Calculated properties

Formula  Space group  System  Theory  Remark  Result
rhombohedral yttrium orthoaluminate (YAlO3)  R-3c, no. 167  (11-20) slab, 5.3-Å-thick slab  GGA-PBE  -  ionization potential 6.23 eV
monoclinic SnCuAg2  P2_1/m, no. 11  (100) slab, 14.6-Å-thick slab  MACE-MPA-0 (machine-learned potential)  -  surface energy 0.59 J/m²
WTaSe4  -  sheet  vdW-DF  -  work function 5.46 eV
Fe3N  P6322  neutral O interstitial, 24-atom cell  TPSS  -  density of states within about 0.4 eV of the Fermi level 0.816 states/eV per atom; spin polarisation near the Fermi level -37.14 %; net spin moment of the cell 37.88 μB; largest spin moment on one atom 2.394 μB
IrCuAl4  I422  -  GGA-PBE  -  lattice constant a 6.075 Å; lattice constant c 5.008 Å; density 6.535 g/cm³; mean distance to the nearest neighbour 2.569 Å; shortest distance between two atoms 2.504 Å
GaAlN2  P3m1  C substituting for N (next to 3 Al and 1 Ga), 1 in 18  AM05  -  theoretical widest gap near the Fermi level 2.658 eV; theoretical gap between filled and empty levels 0.000 eV
trigonal ordered Si0.75Ge0.25O2  P3m1, no. 156  -  r2SCAN+D3(BJ)  doubtful: the cell and its end members may not have kept one structure  energy of mixing from SiO2 and GeO2 in the P63/mmc structure 11.29 meV/atom
Pt2Mo-type VNi2  Immm  (001) surface, 3.8 Å film  GGA-PBEsol  -  surface energy 3.10 J/m²